Computed values

compound & space group & case & method & remark & result \\
\hline
Hg₃ZnS₂Te₂ & P3m1 & (0001) in-plane biaxial strain of +2.4%, no out-of-plane cell relaxation & Stillinger-Weber (force field) & - & energy relative to the unstrained structure 11.56 meV atom⁻¹; avg. in-plane stress (+ = tension) 2.700 GPa \\
YNiCuZn & R3m & +1% strain applied along the [11-20] axis & CHGNet 0.3.0 (machine-learned potential) & - & energy relative to the unstrained structure 0.305 meV atom⁻¹; applied uniaxial stress (σ > 0 for tension) 0.596 GPa \\
β-InSe & P63/mmc & +3.6% shear strain between [1-100] and [11-20] & r2SCAN+D3(BJ) & - & energy relative to the unstrained structure 2.815 meV atom⁻¹; shearing stress (τ) 0.842 GPa \\
SrAg₂SnS₄ & I222 & -2.4% strain along the [010] axis, no transverse cell relaxation & r²SCAN & - & energy relative to the unstrained structure 2.460 meV atom⁻¹; applied uniaxial stress (σ > 0 for tension) -1.322 GPa \\
Ruddlesden-Popper Ba₂ZrO₄ & - & +3% strain applied along the [001] axis & LDA & - & energy relative to the unstrained structure 7.509 meV atom⁻¹; applied uniaxial stress (σ > 0 for tension) 4.880 GPa \\
AgZnNbO₄ & I-4 & (001) in-plane biaxial strain of +0.75% & PBEsol & - & energy relative to the unstrained structure 0.136 meV atom⁻¹; avg. in-plane stress (+ = tension) 0.245 GPa \\
TaNb₃Co₄P₄ & Pm & shear strain of +2.25% between the [100] and [001] directions & MACE-MPA-0 (machine-learned potential) & - & energy relative to the unstrained structure 2.678 meV atom⁻¹; shearing stress (τ) 2.962 GPa \\
pre-perovskite PbTiO₃ & I4/m & -2.4% strain applied along the [001] axis & MACE-MPA-0 (machine-learned potential) & - & energy relative to the unstrained structure 3.426 meV atom⁻¹; applied uniaxial stress (σ > 0 for tension) -2.906 GPa \\
AgFeSnSe₄ & Imma & (001) in-plane biaxial strain of +1% & SevenNet-0 (machine-learned potential) & - & energy relative to the unstrained structure 0.713 meV atom⁻¹; avg. in-plane stress (+ = tension) 0.491 GPa \\
Au2SnSb2 & R-3m & +1.5% biaxial strain in the (0001) plane & MACE-MPA-0 (machine-learned potential) & - & energy relative to the unstrained structure 1.345 meV atom⁻¹; avg. in-plane stress (+ = tension) 0.585 GPa \\
Ba₂SnTe₃ & C2/c & (001) in-plane biaxial strain of -0.75% & MACE-MPA-0 (machine-learned potential) & - & energy relative to the unstrained structure 0.803 meV atom⁻¹; avg. in-plane stress (+ = tension) -0.420 GPa \\
Sn2Sb2Te3S2 & Cm & -3% biaxial strain in the (100) plane & LDA & doubtful & energy relative to the unstrained structure 20.08 meV atom⁻¹ \\
Y₂AuPd₃ & P4mm & +1% strain applied along the [100] axis & r²SCAN & - & energy relative to the unstrained structure 0.400 meV atom⁻¹; applied uniaxial stress (σ > 0 for tension) 0.637 GPa \\
Ni₃Sn & P6₃/mmc & +2% strain along the [0001] axis, no transverse cell relaxation & MACE-MPA-0 (machine-learned potential) & - & energy relative to the unstrained structure 4.263 meV atom⁻¹; applied uniaxial stress (σ > 0 for tension) 5.152 GPa \\
monoclinic ZrO₂ & - & shear strain of +3% between the [010] and [100] directions & PBEsol & - & energy relative to the unstrained structure 4.284 meV atom⁻¹; shearing stress (τ) 3.923 GPa \\
zircon-type ZrSiO₄ & - & (110) in-plane biaxial strain of +2% & SevenNet-0 (machine-learned potential) & - & energy relative to the unstrained structure 8.280 meV atom⁻¹; avg. in-plane stress (+ = tension) 5.822 GPa \\
Cd₆ZnS₂Se₅ & R3m & (0001) in-plane biaxial strain of -1.2% & PET-OMat-S (machine-learned potential) & - & energy relative to the unstrained structure 2.142 meV atom⁻¹; avg. in-plane stress (+ = tension) -1.046 GPa \\
IrRh₅Al₈ & P2/m & (001) in-plane biaxial strain of -1.5% & PET-OMat-S (machine-learned potential) & - & energy relative to the unstrained structure 5.167 meV atom⁻¹; avg. in-plane stress (+ = tension) -3.772 GPa \\
PbSn₂S₃ & P-3m1 & -0.75% strain applied along the [1-100] axis & MACE-MPA-0 (machine-learned potential) & - & energy relative to the unstrained structure 0.190 meV atom⁻¹; applied uniaxial stress (σ > 0 for tension) -0.315 GPa \\
rhombohedral KNbO3 & R3m & +2.25% shear strain between [11-20] and [1-100] & PBEsol & - & energy relative to the unstrained structure 1.459 meV atom⁻¹; shearing stress (τ) 1.629 GPa \\
orthorhombic SrCuO₂ & - & shear strain of +3.38% between the [001] and [100] directions & PET-OMAD-S (machine-learned potential) & - & energy relative to the unstrained structure 1.615 meV atom⁻¹; shearing stress (τ) 1.085 GPa \\
Sc₂Se₃ & Fddd & (001) in-plane biaxial strain of +2%, no out-of-plane cell relaxation & SG4 & - & energy relative to the unstrained structure 6.417 meV atom⁻¹; avg. in-plane stress (+ = tension) 2.214 GPa \\
La₆UO₁₂ & R-3 & (0001) in-plane biaxial strain of +1.5%, no out-of-plane cell relaxation & PET-MAD-S 1.6+D3(BJ) (machine-learned potential) & - & energy relative to the unstrained structure 6.270 meV atom⁻¹; avg. in-plane stress (+ = tension) 3.939 GPa \\
Rb₃KCa₂Pb₂ & Pm & (100) in-plane biaxial strain of +1.5%, no out-of-plane cell relaxation & PBEsol & - & energy relative to the unstrained structure 1.264 meV atom⁻¹; avg. in-plane stress (+ = tension) 0.311 GPa \\